[DFT-HSE06] monoclinic HfO2, nearest-neighbor Y_Hf–F_O pair (remark: the host may rearrange around Y_Hf(+1)): binding energy (positive if they attract) (Fermi level at the host's own trapped hole's level) = 0.13 eV